N12 gives the (0001) surface of Y2Pt6P in R-3m (5.7 Å film) (remark: doubtful) a D(E) averaged from about 0.2 eV below to about 0.2 eV above EF of 0.334 states/eV per atom. PET-OMat-S (machine-learned potential) gives neutral Sn_Bi in tetragonal La₃Sn₄Bi in I4/mcm, tetragonal (32-atom cell, from the pure elements) an energy of formation of 0.2 eV.